Simulation summary

H segregated at the Σ9 (221)[1-10] symmetric tilt grain boundary in fcc Cu, one solute atom per 0.77 nm² / r2SCAN (remark: not checked against measurements) / free-surface segregation energy from an interstitial site in bulk Cu (negative if bound) (solute at its most stable site on either fracture surface): -0.81 eV
C segregated to the coincidence interface between Cu(111) and N-terminated wurtzite AlN(000-1), one solute atom per 0.72 nm², matched at 13:9 surface cells, rotated by 13.9°, AlN strained by -2.2% and -2.2% / r2SCAN (remark: not checked against measurements; an idealized interface, with no sites tried inside the AlN; may not be fully relaxed; the conductor would break within itself first; the fracture surfaces are metastable; includes a transfer of charge that parted faces wouldn't have) / free-surface segregation energy from an interstitial site in bulk Cu (negative if bound) (solute on the AlN fracture surface): -3.86 eV
O at the metal/ceramic-type coincidence boundary joining Cu(111) to the Si-terminated (111) face of 3C-SiC, one solute atom per 0.72 nm², matched at 13:9 surface cells, rotated by 13.9°, SiC strained by -1.4% and -1.4% / r2SCAN (remark: not checked against measurements; an idealized interface, with no sites tried inside the SiC; the conductor would break within itself first) / free-surface segregation energy from an interstitial site in bulk Cu (negative if bound) (solute on the Cu fracture surface): -1.86 eV
interfacial O in the Cu(111)/Si3N4(0001) coincidence interface (beta polymorph of Si3N4), one solute atom per 0.50 nm², matched at 9:1 surface cells, rotated by 0°, Si3N4 strained by -0.3% and -0.3% / r2SCAN (remark: not checked against measurements; an idealized interface, with no sites tried inside the Si3N4; the conductor would break within itself first; the fracture surfaces are metastable; includes a transfer of charge that parted faces wouldn't have) / free-surface segregation energy from an interstitial site in bulk Cu (negative if bound) (solute on the Si3N4 fracture surface): -0.85 eV
H at the coincidence interface between Cu(111) and bilayer graphene, one solute atom per 0.66 nm², matched at 12:13 surface cells, rotated by 16.1°, graphene strained by -1.5% and -1.5% / r2SCAN+rVV10 (remark: not checked against measurements; an idealized interface, with no sites tried inside the graphene) / free-surface segregation energy from an interstitial site in bulk Cu (negative if bound) (solute on the graphene fracture surface): 1.09 eV
C at the coincidence boundary between Cu (001) and TiN (001), one solute atom per 0.83 nm², matched at 13:9 surface cells, rotated by 33.7°, TiN strained by 1.5% and 1.5% / r2SCAN (remark: not checked against measurements; an idealized interface, with no sites tried inside the TiN) / free-surface segregation energy from an interstitial site in bulk Cu (negative if bound) (solute on the Cu fracture surface): -1.16 eV
H at the coincidence-site interface formed by joining Cu(111) to Ti(0001), one solute atom per 0.66 nm², matched at 4:3 surface cells, rotated by 30°, Ti strained by -0.6% and -0.6% / r2SCAN (remark: not checked against measurements; an idealized interface, with no sites tried inside the Ti; the conductor would break within itself first) / free-surface segregation energy from an interstitial site in bulk Cu (negative if bound) (solute on the Cu fracture surface): -0.76 eV